D022 Ni$_{3}$V(110) surface, no spin by r2SCAN → surface energy σ 2.99 J/m2
BaZnBiAs (I4/mmm), (112) surface by r2SCAN+rVV10 (remark: perhaps lowered by a distortion) → surface energy σ 0.66 J/m2
monoclinic Au$_{2}$Y$_{5}$(20$\bar{1}$) surface (C2/c, No. 15) by r2SCAN → surface energy σ 1.15 J/m2
In2AgAsTe2 (I-4m2, #119) by r2SCAN+rVV10 → Debye-averaged speed of sound 1.88 km/s, maximum sound velocity over all directions 3.68 km/s, minimum acoustic velocity v$_{min}$ over all propagation directions 1.32 km/s, Z$_{ac}$ (polycrystalline) 20.5 MRayl, amorphous limit of the lattice thermal conductivity at room temperature from the Cahill model 0.37 W m⁻¹ K⁻¹
orthorhombic Mg$_{2}$Rb$_{2}$Te$_{3}$ (Pnma, No. 62) by r2SCAN+rVV10 → total magnetic moment per atom 0.00 μB per atom
La2O2Te (I4/mmm) by r2SCAN → incompressibility 72 GPa
orthorhombic SnTiO$_{4}$ (Cmmm, No. 65), gap: HSE06, wavelength: 589, thickness: 500 by r2SCAN with independent particles and HSE06's gap, at long wavelengths → index of refraction n(λ → ∞) at the independent-particle level 2.155, IPA birefringence Δn(0) in the static limit 0.192
cubic CdMg$_{3}$Se$_{4}$ (P$\bar{4}$3m, No. 215) by r2SCAN+rVV10 → r2SCAN phonon thermal conductivity in the a direction at room temperature from Boltzmann transport theory 8.56 W m⁻¹ K⁻¹, BTE-calculated b-direction phonon thermal conductivity κ$_{ph}$ at room temperature in r2SCAN 8.56 W m⁻¹ K⁻¹, κ$_{L}$,c(300 K) from DFT (r2SCAN) + phonon BTE 8.56 W m⁻¹ K⁻¹, mean free path above which phonons carry half of the heat at room temperature (Boltzmann transport, r²SCAN) 93.1 nm, isotope-pure κ$_{ph}$ at room temperature, averaged over directions (BTE, r2SCAN) 8.93 W m⁻¹ K⁻¹, four-phonon contribution to the total scattering rate of heat-carrying phonons at room temperature (BTE, r2SCAN) 16.6 %